Relaxed structures from a DFT study of these cases:
- an O vacancy with added F near the interface of SiO2 on the polar faces of 4H-SiC
- an O vacancy near the interface of SiO2 on the polar faces of 4H-SiC

They can include metastable forms and reference structures, such as a clean host or a free molecule. Learned potentials proposed many of the starting structures, and made any amorphous part.

A periodic cell (C91FH8O62Si120, net moment 1 μB), relaxed in r2SCAN:
282
Lattice="11.0972 0 0 -0.4268 11.089 0 -0.8096 0.6209 25.9901" pbc="T T T"
C 4.062 4.651 0.519
C 4.927 1.64 0.64
C 3.17 7.647 0.647
C 1.885 2.393 0.73
C 9.993 3.071 0.736
C 6.147 6.878 0.702
C 8.263 9.048 0.71
C 2.307 10.574 0.748
C 10.841 0.132 0.754
C 7.943 1.044 0.754
C 7.02 3.897 0.778
C 9.145 6.06 0.762
C 0.173 8.315 0.774
C 5.293 9.827 0.789
C 1.039 5.353 0.87
Si 3.621 2.91 1.228
Si 2.776 5.879 1.198
Si 0.6 3.611 1.297
Si 5.736 5.143 1.3
Si -0.235 6.593 1.347
Si 4.872 8.101 1.345
Si 1.884 8.835 1.34
Si 7.018 10.335 1.288
Si 1.451 0.678 1.368
Si 6.583 2.184 1.355
Si 8.727 4.324 1.38
Si 7.842 7.336 1.35
Si 9.974 9.52 1.37
Si 4.022 11.054 1.358
Si 9.626 1.385 1.481
C 1.46 0.684 3.248
C 6.582 2.163 3.239
C 3.612 2.91 3.155
C 0.611 3.629 3.215
C 5.724 5.125 3.199
C 2.765 5.864 3.151
C -0.247 6.59 3.24
C 7.866 7.333 3.231
C 4.874 8.087 3.225
C 1.892 8.82 3.226
C 7.024 10.325 3.2
C 4.024 11.047 3.239
C 9.594 1.406 3.317
C 8.727 4.365 3.252
C 9.991 9.538 3.251
Si 5.3 3.4 3.843
Si 2.331 4.14 3.807
Si 4.452 6.357 3.839
Si 1.479 7.083 3.832
Si 6.585 8.584 3.842
Si 6.159 0.441 3.864
Si 3.175 1.191 3.852
Si 0.203 1.917 3.899
Si 8.289 2.645 3.885
Si 10.439 4.861 3.862
Si 7.434 5.605 3.851
Si 9.573 7.818 3.874
Si 3.596 9.318 3.864
Si 0.609 10.042 3.873
Si 8.719 10.768 3.892
C 5.303 3.391 5.744
C 2.333 4.134 5.724
C 7.436 5.605 5.744
C 4.451 6.354 5.738
C 1.479 7.083 5.735
C 6.583 8.575 5.74
C 6.16 0.426 5.756
C 3.175 1.183 5.756
C 0.193 1.912 5.78
C 8.288 2.641 5.766
C 10.437 4.861 5.751
C 9.577 7.818 5.761
C 3.598 9.313 5.76
C 0.613 10.042 5.769
C 8.717 10.767 5.774
Si 1.472 0.681 6.398
Si 9.572 1.407 6.382
Si 6.577 2.147 6.378
Si 3.602 2.903 6.384
Si 0.631 3.64 6.374
Si 8.723 4.371 6.367
Si 5.724 5.12 6.365
Si 2.752 5.854 6.375
Si -0.226 6.587 6.365
Si 7.859 7.336 6.363
Si 4.877 8.078 6.377
Si 1.896 8.807 6.385
Si 10.002 9.542 6.395
Si 7.008 10.288 6.397
Si 4.027 11.035 6.391
C 8.725 4.365 8.247
C 5.72 5.119 8.249
C -0.221 6.589 8.245
C 7.855 7.34 8.24
C 1.47 0.679 8.29
C 9.57 1.4 8.257
C 6.574 2.135 8.262
C 3.604 2.894 8.286
C 0.635 3.636 8.256
C 2.75 5.85 8.278
C 4.879 8.073 8.271
C 1.898 8.804 8.278
C 10.003 9.543 8.281
C 7.007 10.288 8.289
C 4.026 11.029 8.289
Si 6.986 3.865 8.842
Si 9.155 6.12 8.831
Si 7.867 0.926 8.919
Si 4.874 1.66 8.943
Si 1.901 2.409 8.927
Si 10.032 3.114 8.854
Si 4.025 4.616 8.921
Si 1.044 5.354 8.912
Si 6.157 6.839 8.894
Si 3.179 7.573 8.919
Si 0.189 8.307 8.903
Si 8.289 9.053 8.907
Si 5.301 9.793 8.928
Si 2.322 10.53 8.918
Si -0.672 11.274 8.911
C 10.043 3.099 10.717
C 6.977 3.852 10.695
C 9.153 6.123 10.681
C 7.871 0.926 10.832
C 1.898 2.413 10.836
C 4.029 4.613 10.831
C 1.043 5.346 10.825
C 6.157 6.834 10.792
C 3.184 7.571 10.828
C 0.185 8.299 10.796
C 8.287 9.049 10.804
C 5.301 9.789 10.834
C 2.317 10.528 10.809
C -0.676 11.278 10.806
C 4.871 1.655 10.874
Si 8.724 4.358 11.114
Si 1.463 0.679 11.421
Si 5.763 5.096 11.399
Si -0.266 6.564 11.406
Si 7.873 7.302 11.398
Si 1.887 8.803 11.428
Si 10.005 9.546 11.406
Si 9.579 1.429 11.463
Si 6.598 2.167 11.46
Si 3.591 2.903 11.509
Si 0.595 3.625 11.466
Si 2.755 5.847 11.464
Si 4.892 8.064 11.474
Si 7.012 10.283 11.451
Si 4.012 11.002 11.489
C 8.73 4.338 12.839
C 1.467 0.676 13.28
C 5.806 5.079 13.281
C -0.294 6.533 13.308
C 7.892 7.271 13.296
C 1.869 8.796 13.305
C 10.007 9.558 13.277
C 7.012 10.279 13.342
C 9.575 1.451 13.447
C 6.611 2.175 13.394
C 0.556 3.624 13.423
C 2.774 5.858 13.373
C 4.91 8.054 13.419
C 4.009 10.98 13.414
C 3.572 2.918 13.476
Si 7.627 5.438 13.813
Si 8.346 2.879 13.897
Si 10.186 4.793 13.867
Si 4.545 6.297 13.937
Si 1.411 7.072 13.91
Si 9.588 7.814 13.86
Si 0.608 10.043 13.9
Si 8.72 10.775 13.949
Si 6.159 0.426 13.976
Si 3.152 1.144 13.984
Si 0.217 1.871 14.012
Si 5.338 3.41 13.973
Si 6.654 8.525 13.979
Si 3.547 9.215 14.047
Si 2.238 4.193 14.056
C 8.709 4.407 15.165
H 1.248 7.146 15.357
O 9.532 7.941 15.492
O 0.658 10.202 15.549
O 6.045 0.425 15.593
O 2.942 1.015 15.619
O 5.503 3.615 15.607
O 4.784 6.157 15.568
O 6.982 8.557 15.614
O 8.726 10.512 15.583
O 0.421 1.65 15.675
O 1.984 4.471 15.675
O 3.317 8.939 15.667
Si 1.516 0.529 16.25
Si 8.481 8.999 16.151
H 8.689 4.448 16.251
Si 5.18 4.904 16.532
H 10.384 1.721 17.088
Si 2.394 5.122 17.111
O 2.436 6.737 17.102
Si 3.071 8.233 17.124
Si 6.21 0.725 17.157
O 7.426 1.773 17.329
O 3.875 4.557 17.422
O 6.273 5.266 17.66
O 8.758 8.928 17.718
O 4.866 1.411 17.766
O 4.533 8.164 17.797
O 9.997 1.478 17.942
O 6.086 10.379 17.865
O 1.19 11.466 17.855
O 2.078 9.079 18.085
O 1.499 4.575 18.344
Si 8.598 2.111 18.392
O 8.738 3.729 18.546
Si 5.581 9.044 18.641
O 8.951 6.437 18.707
Si 8.388 7.944 18.944
O 6.775 8.031 19.042
Si 1.466 10.29 18.972
Si 4.548 2.188 19.158
O 2.987 2.585 19.29
Si 5.877 5.013 19.255
O 5.487 3.455 19.403
Si 8.699 5.038 19.503
Si 1.877 3.688 19.662
H 4.825 5.904 19.731
O 0.083 9.948 19.733
O 8.157 1.384 19.772
O 4.865 9.541 19.989
O 7.22 5.194 20.137
O 0.515 2.977 20.178
O 2.511 10.646 20.18
O 4.963 1.148 20.317
O 9.041 8.526 20.288
O 9.778 4.833 20.689
Si 4.062 10.742 20.685
O 2.418 4.629 20.9
Si 10.077 9.616 20.87
Si 8.664 1.108 21.275
Si -0.522 3.551 21.298
O 9.236 10.918 21.336
O 9.529 2.41 21.713
O 0.997 6.642 21.805
O 7.341 0.902 22.204
Si 1.623 5.196 22.204
O -0.327 8.92 22.168
O 4.519 10.637 22.238
O 0.409 4.134 22.51
F 7.606 6.363 22.812
Si 0.161 7.548 22.855
Si 5.604 11.534 23.063
O 10.058 6.63 23.435
O 2.483 5.471 23.551
O 5.19 1.608 23.767
Si 8.665 5.985 23.904
O 8.578 4.362 23.999
O 1.134 7.854 24.115
O 4.123 3.723 24.249
O 9.716 2.052 24.31
O 5.055 6.023 24.313
O 3.908 8.205 24.276
O 6.614 8.337 24.281
O 2.324 10.105 24.317
O 8.682 10.404 24.337
O -0.022 11.283 24.32
O 2.622 1.589 24.358
O 6.134 10.735 24.352
Si 3.668 5.192 24.628
Si 4.074 2.217 24.74
Si 5.295 7.546 24.826
Si 2.419 8.564 24.791
Si 7.279 9.732 24.855
Si 1.479 11.334 24.895
Si 9.611 11.655 24.882
Si 8.714 3.117 25.024
O 7.388 2.127 25.341
O 8.277 6.661 25.307
H 1.023 2.995 25.622
H 6.227 4.498 25.674
H -0.649 8.923 25.667
H 4.455 10.454 25.687

A periodic cell (C91FH8O62Si120, charge +1), relaxed in r2SCAN:
282
Lattice="11.0972 0 0 -0.4268 11.089 0 -0.8096 0.6209 25.9901" pbc="T T T"
C 9.584 5.644 0.298
O 8.746 6.757 0.293
C 4.128 4.63 0.511
C 4.961 1.65 0.625
C 3.178 7.654 0.633
C 1.943 2.346 0.739
C 7.093 3.926 0.736
C 6.093 6.914 0.695
C 8.217 9.172 0.725
C 2.326 10.551 0.749
C 10.881 0.063 0.752
C 7.976 1.079 0.758
C 10.108 2.943 0.762
C 0.164 8.246 0.774
C 5.298 9.851 0.791
C 1.189 5.273 1.039
Si 3.665 2.896 1.231
Si 2.899 5.874 1.156
Si 6.615 2.209 1.34
Si 8.844 4.2 1.304
Si 5.79 5.154 1.281
Si -0.104 6.494 1.325
Si 7.711 7.518 1.322
Si 4.851 8.135 1.346
Si 1.88 8.817 1.336
Si 7.002 10.408 1.306
Si 1.476 0.637 1.374
Si 0.675 3.518 1.36
Si 9.968 9.479 1.378
Si 4.032 11.064 1.358
Si 9.672 1.304 1.502
C 2.758 5.84 3.14
C 6.6 2.163 3.222
C 3.633 2.899 3.154
C 8.763 4.354 3.184
C 5.744 5.117 3.173
C -0.254 6.553 3.21
C 7.871 7.329 3.174
C 4.873 8.088 3.219
C 1.896 8.804 3.218
C 7.022 10.332 3.211
C 4.033 11.045 3.236
C 1.475 0.662 3.251
C 9.613 1.374 3.328
C 0.64 3.596 3.253
C 9.997 9.519 3.251
Si 5.32 3.393 3.838
Si 2.356 4.113 3.823
Si 7.457 5.593 3.806
Si 4.481 6.354 3.821
Si 1.48 7.073 3.822
Si 6.584 8.59 3.838
Si 6.164 0.444 3.871
Si 3.187 1.18 3.858
Si 0.216 1.878 3.919
Si 8.309 2.631 3.866
Si 10.453 4.833 3.861
Si 9.573 7.803 3.851
Si 3.598 9.317 3.867
Si 0.614 10.024 3.877
Si 8.723 10.747 3.906
C 8.301 2.634 5.747
C 5.316 3.382 5.733
C 2.347 4.122 5.726
C 10.447 4.845 5.741
C 7.452 5.594 5.705
C 4.455 6.343 5.718
C 1.483 7.069 5.72
C 9.585 7.8 5.738
C 6.592 8.563 5.727
C 6.167 0.422 5.755
C 3.184 1.174 5.755
C 0.204 1.896 5.787
C 3.603 9.306 5.754
C 0.62 10.029 5.765
C 8.725 10.752 5.777
Si 5.739 5.108 6.349
Si 1.484 0.666 6.405
Si 9.579 1.396 6.383
Si 6.589 2.141 6.376
Si 3.617 2.891 6.388
Si 0.642 3.626 6.377
Si 8.732 4.36 6.358
Si 2.76 5.842 6.373
Si -0.222 6.574 6.359
Si 7.868 7.322 6.351
Si 4.884 8.072 6.37
Si 1.903 8.797 6.384
Si 10.01 9.527 6.394
Si 7.015 10.279 6.398
Si 4.035 11.029 6.396
C 8.732 4.358 8.233
C 5.73 5.114 8.231
C -0.214 6.579 8.233
C 7.863 7.33 8.225
C 1.478 0.669 8.288
C 9.576 1.392 8.251
C 6.583 2.128 8.254
C 3.614 2.886 8.281
C 0.644 3.628 8.251
C 2.758 5.843 8.268
C 4.886 8.064 8.26
C 1.905 8.793 8.271
C 10.01 9.531 8.274
C 7.012 10.279 8.283
C 4.033 11.021 8.286
Si 6.995 3.858 8.836
Si 9.162 6.112 8.824
Si 7.874 0.917 8.918
Si 4.883 1.652 8.943
Si 1.91 2.4 8.927
Si 10.039 3.106 8.85
Si 4.035 4.609 8.916
Si 1.052 5.346 8.909
Si 6.165 6.832 8.887
Si 3.187 7.565 8.917
Si 0.196 8.298 8.901
Si 8.295 9.044 8.904
Si 5.307 9.784 8.927
Si 2.33 10.521 8.919
Si -0.666 11.264 8.909
C 10.049 3.094 10.71
C 6.983 3.848 10.685
C 9.16 6.117 10.672
C 7.876 0.921 10.826
C 1.905 2.407 10.831
C 4.036 4.608 10.822
C 1.05 5.341 10.817
C 6.164 6.829 10.783
C 3.191 7.565 10.821
C 0.191 8.293 10.789
C 8.293 9.043 10.796
C 5.306 9.782 10.828
C 2.324 10.521 10.804
C -0.67 11.272 10.799
C 4.878 1.649 10.869
Si 8.73 4.353 11.11
Si 1.469 0.672 11.419
Si 5.769 5.091 11.396
Si -0.26 6.559 11.403
Si 7.879 7.297 11.395
Si 1.893 8.796 11.427
Si 10.011 9.54 11.403
Si 7.018 10.277 11.449
Si 9.585 1.424 11.46
Si 6.604 2.162 11.458
Si 3.598 2.898 11.509
Si 0.602 3.62 11.464
Si 2.762 5.841 11.462
Si 4.899 8.058 11.472
Si 4.018 10.996 11.489
C 8.736 4.335 12.833
C 1.472 0.672 13.275
C 5.811 5.076 13.275
C -0.289 6.53 13.303
C 7.896 7.268 13.29
C 1.873 8.792 13.3
C 10.012 9.555 13.271
C 7.016 10.277 13.338
C 9.581 1.449 13.438
C 6.616 2.173 13.388
C 0.562 3.621 13.417
C 2.779 5.854 13.368
C 4.915 8.051 13.415
C 4.014 10.977 13.41
C 3.578 2.914 13.473
Si 7.632 5.435 13.809
Si 8.352 2.875 13.893
Si 10.192 4.79 13.862
Si 4.551 6.294 13.936
Si 1.416 7.068 13.907
Si 9.592 7.811 13.857
Si 0.612 10.04 13.898
Si 8.725 10.774 13.942
Si 6.162 0.426 13.977
Si 3.156 1.14 13.984
Si 0.223 1.868 14.007
Si 5.345 3.408 13.973
Si 6.659 8.523 13.977
Si 3.55 9.211 14.046
Si 2.243 4.19 14.057
C 8.715 4.404 15.158
H 1.252 7.141 15.353
O 9.537 7.942 15.487
O 0.659 10.2 15.545
O 6.039 0.442 15.592
O 2.944 1.01 15.617
O 5.512 3.617 15.604
O 4.791 6.155 15.565
O 6.988 8.561 15.61
O 8.733 10.516 15.574
O 0.425 1.65 15.668
O 1.987 4.47 15.674
O 3.314 8.939 15.662
Si 8.488 9.004 16.145
Si 1.517 0.527 16.249
H 8.694 4.446 16.244
Si 5.185 4.904 16.534
H 10.39 1.754 17.078
Si 2.398 5.123 17.112
O 2.442 6.738 17.096
Si 3.068 8.237 17.123
Si 6.205 0.75 17.157
O 7.427 1.794 17.319
O 3.878 4.553 17.419
O 6.276 5.271 17.664
O 8.767 8.947 17.712
O 4.867 1.448 17.772
O 4.53 8.179 17.794
O 10.003 1.518 17.933
O 6.076 10.403 17.864
O 1.185 11.467 17.855
O 2.069 9.08 18.084
Si 8.598 2.138 18.381
O 1.504 4.587 18.351
O 8.728 3.755 18.555
Si 5.579 9.061 18.633
O 8.958 6.461 18.707
Si 8.387 7.965 18.937
O 6.775 8.047 19.024
Si 1.464 10.292 18.973
Si 4.553 2.215 19.172
O 2.995 2.621 19.334
Si 5.882 5.034 19.261
O 5.499 3.475 19.429
Si 8.7 5.066 19.508
Si 1.872 3.719 19.683
H 4.823 5.923 19.728
O 8.161 1.399 19.756
O 0.089 9.95 19.753
O 4.873 9.548 19.99
O 7.223 5.236 20.149
O 0.513 3.001 20.202
O 2.515 10.652 20.176
O 4.967 1.159 20.319
O 9.022 8.555 20.288
O 9.78 4.864 20.694
Si 4.065 10.751 20.676
O 2.38 4.687 20.922
Si 10.061 9.636 20.872
Si 8.66 1.134 21.26
Si -0.536 3.575 21.308
O 9.238 10.951 21.339
O 9.503 2.444 21.716
O 0.898 6.651 21.875
O 7.337 0.927 22.187
Si 1.58 5.219 22.233
O -0.384 8.94 22.195
O 4.52 10.648 22.235
O 0.385 4.142 22.541
Si 0.121 7.603 22.918
Si 5.602 11.56 23.038
O 2.445 5.507 23.586
O 5.185 1.635 23.748
F 7.562 6.285 23.7
O 10.046 6.76 23.675
O 8.897 4.293 24.086
O 1.141 7.944 24.129
O 4.098 3.733 24.215
O 3.906 8.197 24.231
O 9.796 1.925 24.282
O 5.044 6.034 24.32
O 6.575 8.399 24.287
O 2.436 10.151 24.337
O 8.706 10.317 24.346
O 6.15 10.805 24.348
O 0.024 11.148 24.328
O 2.601 1.611 24.374
Si 8.912 5.885 24.387
Si 3.667 5.201 24.61
Si 4.069 2.231 24.719
Si 5.285 7.564 24.806
Si 2.452 8.601 24.774
Si 7.254 9.773 24.861
Si 1.514 11.326 24.898
Si 9.662 11.541 24.878
Si 8.855 2.999 25.04
O 7.466 2.11 25.344
H 1.05 2.967 25.634
H 6.264 4.506 25.631
H -0.652 8.872 25.668
H 4.473 10.483 25.688

A periodic cell (C91FH8O62Si120, charge +1), relaxed in r2SCAN:
282
Lattice="11.0972 0 0 -0.4268 11.089 0 -0.8096 0.6209 25.9901" pbc="T T T"
C 4.068 4.648 0.511
C 4.929 1.641 0.636
C 3.176 7.652 0.643
C 10.845 0.13 0.749
C 7.946 1.046 0.748
C 1.89 2.391 0.726
C 9.995 3.072 0.734
C 6.153 6.877 0.695
C 8.266 9.047 0.704
C 2.311 10.574 0.743
C 7.024 3.896 0.773
C 9.145 6.052 0.752
C 0.178 8.316 0.772
C 5.296 9.83 0.783
C 1.056 5.353 1.001
Si 3.628 2.907 1.226
Si 2.816 5.889 1.182
Si 0.597 3.58 1.305
Si 5.745 5.144 1.294
Si 7.842 7.34 1.347
Si 4.883 8.106 1.339
Si 1.889 8.839 1.339
Si 7.021 10.335 1.283
Si 1.453 0.671 1.365
Si 6.584 2.182 1.353
Si 8.727 4.319 1.381
Si -0.248 6.613 1.359
Si 9.972 9.522 1.367
Si 4.025 11.055 1.355
Si 9.627 1.378 1.478
C 1.461 0.683 3.244
C 6.582 2.162 3.235
C 3.612 2.909 3.152
C 0.611 3.634 3.231
C 8.725 4.364 3.25
C 5.723 5.124 3.192
C 2.746 5.859 3.159
C 7.863 7.333 3.227
C 4.874 8.088 3.219
C 1.892 8.82 3.223
C 9.99 9.539 3.247
C 7.023 10.325 3.195
C 4.024 11.047 3.235
C 9.592 1.405 3.313
C -0.25 6.587 3.259
Si 5.301 3.398 3.842
Si 2.335 4.131 3.814
Si 4.465 6.362 3.832
Si 1.476 7.092 3.84
Si 6.584 8.587 3.842
Si 6.158 0.44 3.863
Si 3.176 1.189 3.852
Si 0.198 1.902 3.9
Si 8.286 2.642 3.886
Si 10.429 4.858 3.872
Si 7.432 5.606 3.851
Si 9.56 7.827 3.877
Si 3.597 9.32 3.865
Si 0.607 10.042 3.875
Si 8.716 10.767 3.892
C 5.302 3.39 5.74
C 2.331 4.132 5.726
C 7.433 5.605 5.74
C 4.445 6.354 5.731
C 1.476 7.084 5.737
C 6.582 8.575 5.737
C 6.159 0.426 5.752
C 3.175 1.182 5.753
C 0.192 1.914 5.778
C 8.286 2.641 5.764
C 10.435 4.861 5.755
C 9.576 7.817 5.762
C 3.596 9.313 5.756
C 0.612 10.043 5.766
C 8.716 10.767 5.771
Si 1.474 0.68 6.4
Si 9.568 1.407 6.383
Si 6.575 2.145 6.379
Si 3.604 2.899 6.387
Si 0.629 3.639 6.378
Si 8.717 4.369 6.369
Si 5.723 5.116 6.364
Si 2.751 5.853 6.379
Si -0.23 6.589 6.37
Si 7.854 7.336 6.364
Si 4.875 8.081 6.377
Si 1.896 8.811 6.388
Si 10.002 9.545 6.398
Si 7.006 10.288 6.398
Si 4.027 11.035 6.393
C 8.723 4.366 8.245
C 5.717 5.12 8.244
C -0.223 6.589 8.245
C 7.854 7.34 8.238
C 1.468 0.68 8.288
C 9.57 1.401 8.255
C 6.572 2.135 8.26
C 3.603 2.894 8.283
C 0.633 3.637 8.256
C 2.748 5.85 8.275
C 4.877 8.073 8.268
C 1.896 8.805 8.277
C 10.002 9.544 8.28
C 7.005 10.288 8.287
C 4.024 11.029 8.287
Si 6.984 3.864 8.842
Si 9.153 6.121 8.832
Si 7.865 0.925 8.921
Si 4.873 1.659 8.945
Si 1.9 2.408 8.93
Si 10.029 3.114 8.855
Si 4.023 4.615 8.922
Si 1.043 5.354 8.915
Si 6.155 6.84 8.895
Si 3.178 7.574 8.921
Si 0.188 8.309 8.906
Si 8.288 9.054 8.91
Si 5.299 9.793 8.929
Si 2.321 10.531 8.92
Si -0.673 11.274 8.914
C 10.04 3.1 10.717
C 6.975 3.854 10.692
C 9.151 6.124 10.681
C 7.869 0.927 10.83
C 1.897 2.414 10.834
C 4.027 4.614 10.828
C 1.041 5.347 10.823
C 6.155 6.835 10.79
C 3.182 7.572 10.826
C 0.183 8.3 10.795
C 8.286 9.05 10.802
C 5.299 9.79 10.832
C 2.315 10.529 10.807
C -0.678 11.279 10.804
C 4.869 1.655 10.871
Si 8.721 4.36 11.113
Si 1.462 0.679 11.423
Si 5.76 5.098 11.4
Si -0.267 6.566 11.408
Si 7.87 7.305 11.4
Si 1.886 8.804 11.431
Si 10.003 9.548 11.409
Si 9.577 1.429 11.467
Si 6.595 2.167 11.461
Si 3.59 2.904 11.512
Si 0.594 3.626 11.469
Si 2.754 5.848 11.467
Si 4.891 8.065 11.476
Si 7.01 10.283 11.454
Si 4.01 11.003 11.492
C 8.729 4.339 12.838
C 1.466 0.677 13.28
C 5.804 5.08 13.278
C -0.295 6.534 13.307
C 7.89 7.272 13.294
C 1.868 8.797 13.304
C 10.005 9.559 13.277
C 7.011 10.28 13.341
C 9.574 1.452 13.446
C 6.609 2.176 13.391
C 0.554 3.625 13.421
C 2.772 5.859 13.371
C 4.909 8.055 13.418
C 4.007 10.981 13.413
C 3.571 2.918 13.475
Si 7.624 5.441 13.813
Si 8.344 2.877 13.898
Si 10.187 4.794 13.867
Si 4.544 6.298 13.939
Si 1.41 7.074 13.912
Si 9.586 7.816 13.862
Si 0.607 10.044 13.902
Si 6.157 0.427 13.978
Si 3.15 1.144 13.987
Si 0.217 1.871 14.014
Si 5.338 3.411 13.975
Si 6.653 8.527 13.982
Si 8.719 10.775 13.951
Si 2.236 4.194 14.058
Si 3.545 9.215 14.05
C 8.707 4.407 15.16
H 1.245 7.146 15.358
O 9.531 7.942 15.491
O 0.656 10.203 15.548
O 6.043 0.429 15.592
O 2.941 1.016 15.619
O 5.505 3.616 15.604
O 4.787 6.157 15.566
O 6.982 8.558 15.613
O 8.725 10.513 15.583
O 0.421 1.651 15.674
O 1.981 4.472 15.673
O 3.315 8.938 15.666
H 8.686 4.449 16.247
Si 8.481 9 16.154
Si 1.515 0.529 16.254
Si 5.18 4.904 16.534
H 10.389 1.728 17.093
Si 2.393 5.121 17.111
O 2.436 6.736 17.098
Si 3.07 8.232 17.126
Si 6.213 0.724 17.159
O 7.429 1.773 17.326
O 3.873 4.554 17.418
O 6.274 5.266 17.661
O 8.761 8.929 17.72
O 4.869 1.408 17.772
O 4.533 8.165 17.797
O 9.999 1.478 17.944
O 6.091 10.377 17.86
O 1.187 11.464 17.857
O 2.075 9.078 18.084
O 1.499 4.573 18.344
Si 8.6 2.111 18.39
O 8.741 3.729 18.546
Si 5.585 9.043 18.639
O 8.956 6.436 18.707
Si 8.39 7.942 18.944
O 6.777 8.028 19.039
Si 1.467 10.288 18.973
Si 4.551 2.188 19.162
O 2.989 2.583 19.292
Si 5.878 5.014 19.256
O 5.488 3.456 19.405
Si 8.699 5.038 19.502
Si 1.877 3.684 19.66
H 4.825 5.905 19.732
O 0.087 9.945 19.742
O 8.158 1.383 19.77
O 4.874 9.543 19.988
O 7.222 5.196 20.138
O 0.516 2.975 20.18
O 2.514 10.643 20.18
O 4.964 1.15 20.325
O 9.042 8.523 20.291
O 9.776 4.832 20.694
Si 4.064 10.741 20.681
O 2.416 4.628 20.9
Si 10.075 9.613 20.871
Si 8.666 1.106 21.271
Si -0.523 3.548 21.295
O 9.236 10.916 21.341
O 9.529 2.408 21.718
O 0.994 6.642 21.813
O 7.345 0.9 22.207
Si 1.619 5.191 22.199
O -0.338 8.916 22.179
O 4.519 10.631 22.239
O 0.405 4.133 22.513
F 7.617 6.375 22.803
Si 0.159 7.548 22.858
Si 5.605 11.53 23.053
O 10.071 6.626 23.474
O 2.479 5.469 23.553
O 5.192 1.603 23.768
Si 8.664 5.986 23.899
O 8.571 4.365 24.002
O 1.133 7.852 24.127
O 4.135 3.724 24.249
O 9.726 2.056 24.312
O 5.063 6.022 24.308
O 3.912 8.202 24.272
O 6.62 8.338 24.273
O 2.333 10.108 24.315
O 8.687 10.403 24.336
O -0.018 11.278 24.317
O 2.62 1.596 24.36
O 6.134 10.738 24.353
Si 3.676 5.192 24.609
Si 4.078 2.215 24.732
Si 5.302 7.547 24.814
Si 2.425 8.567 24.778
Si 7.281 9.735 24.845
Si 1.483 11.336 24.886
Si 9.615 11.654 24.872
Si 8.714 3.114 25.013
O 7.391 2.128 25.338
O 8.26 6.658 25.307
H 1.02 2.992 25.619
H 6.233 4.498 25.668
H -0.65 8.918 25.665
H 4.459 10.458 25.68
